Calculated properties

crystal  theory  remark  distance to the nearest Ru atom (at the easiest hop's saddle) [Å]  height above the clean surface's outermost atom (at the easiest hop's saddle) [Å]  Bader charge (at the easiest hop's saddle) [e]  magnitude of its Hirshfeld spin moment (at the easiest hop's saddle) [μB]
isolated Co adatom on Ru(0001) covered with 0.25 ML of N  GGA-PBEsol  the added element's arrangement is assumed  2.33  0.74  0.33  1.79